Simulation summary

4H-SiC, Al(C), hexagonal C site, spin moment 2 μB in charge state +1 and 1 μB in charge state 0 by DD-r2SCAN (remark: the same atoms are lower as another defect; the spin is unsure; such barriers missed their lab check, and real ones can be far lower) → nonradiative electron capture barrier in the Marcus approximation, charge state +1 before capture 1.73 eV, Marcus barrier height for hole trapping at the defect with charge 0 0.77 eV
reaction Al(C2H5)3* → Al(C2H5)2* + C2H5* on Al-terminated γ-TiAl(110) precovered with 8.8 CH3 per nm², periodic surface cell of 1.37 square nanometres by optB88-vdW//rev-vdW-DF2 (remark: the same calculation in rev-vdW-DF2 missed its lab check on clean surfaces' barriers; the layer has a lower arrangement that the search missed; the surface itself rearranges; the search may have missed a lower arrangement of the layer; may include a further rebuilding of the surface; the layer is metastable) → transition-state energy referenced to the vapor-phase reactant 0.81 eV
SiO2-on-Si3N4 structure, N atom (bonded to 2 Si at 1.69 to 1.75 Å and 1 Al at 1.76 Å; bonded to the added Al; 3.0 Å into the amorphous Si3N4 from the interface) at a Si dangling bond (backed by three N) with Al in place of the Si (charge 0; 1.8 Å into the amorphous Si3N4 from the interface) in a stack by HSE06 ΔSCF (remark: atoms' shifts narrowly missed their lab check; one small model of the interface) → N 1s XPS peak shift toward higher binding energy from the average position inside the amorphous Si3N4 before the defect is introduced -0.45 eV
amorphous In-Ga-Zn-O (In:Ga:Zn = 1:2:1), O atom (bonded to 1 Ga and 2 Zn; to 1 In, 1 Ga and 1 Zn without the defect; 3.05 Å from the defect) at an O vacancy (charge +2; the missing O was bonded to 1 In, 1 Ga and 1 Zn; nearest metals Ga at 1.9 Å, Zn at 2.1 Å, In at 3.0 Å, In at 3.1 Å and In at 3.4 Å) by r2SCAN meta-GGA (remark: such values missed their lab check; a learned potential made the glass; the structure isn't a minimum in HSE06; includes a lasting rearrangement of the glass) → ¹⁷O quadrupolar coupling constant C_Q 4.25 MHz, asymmetry parameter of the nuclear quadrupole interaction 0.39
antiparallel bilayer of H-WTe2 on PtS2 in AbC AcA stacking, stacking order: bottom → top, anions: uppercase, in-plane lattices: strained to match by rev-vdW-DF2 (remark: not checked against measurements) → valence band maximum with respect to the top-surface vacuum level -4.921 eV, vacuum-aligned CBM (top-side vacuum reference) -4.247 eV
alpha-cristobalite SiO2 (101) surface carrying 4.9 × 10¹⁴ single silanols/cm², gain peak (mostly the rock of CH3 bonded to C) in the infrared difference spectrum (after less before, reacting groups only, field normal to the surface, 20 cm-1 line width) of the step O-H* + Hf(OiPr)4 → O-Hf(OiPr)3* + iPrOH, slab model with a cell area of 1.6 nm² by r2SCAN+rVV10 (remark: such values missed their lab check in r2SCAN+rVV10; the product may have lower forms) → harmonic wavenumber 1180 cm^-1
a-Al2O3/a-InGaZnO4 stack, Zn atom (bonded to 4 O at 1.94 to 2.04 Å; 3.0 Å from the defect's centre; 6.7 Å into the amorphous InGaZnO4 from the other interface) at an O vacancy with added 2 H (charge +4; 6.3 Å into the amorphous InGaZnO4 from the interface) in a stack by PBEsol ΔSCF on HSE06 geometries (remark: atoms' shifts narrowly missed their lab check; one small model of the interface; includes a wider rearrangement of the stack; an unsure alignment; the passivant doesn't stay bonded at the defect) → ΔE_B(Zn 2p) relative to the same atom in the defect-free system 0.74 eV, Zn 2p binding-energy shift excluding final-state screening, vs. the same atom with no defect 0.87 eV, Zn 2p ΔBE, final-state part (with defect minus without, same atom) -0.13 eV
aqueous cleavage of the Zn-O bond of Zn(OH)(H2O)2-OIn(OH)2(H2O) (a cluster model of an oxide of In, Ga, Zn or Sn, such as IGZO or ITO) by HF with H3O⁺, 3 more waters included explicitly, 1 mol dm⁻³ etchant with its components already associated, metal first takes up the new ligand by r2SCAN-D4/SMD//B3LYP-D4 (remark: this method missed its lab check; includes the metal's uptake of water; the metal may hold too few waters; forms with a further bridge, which can be much lower, were left out) → ΔG(separated reactants → reactant complex) at 25 °C -103.5 kJ/mol, Gibbs free energy of the first transition state (Zn-F bond formation) relative to the separated reactants at 25 °C -97.3 kJ/mol, G_rel(TS2) at 25 °C (Zn–O bond rupture, isolated reactants = 0) -82.1 kJ/mol, ΔG_PC relative to isolated reactants (T = 25 °C) -96.6 kJ/mol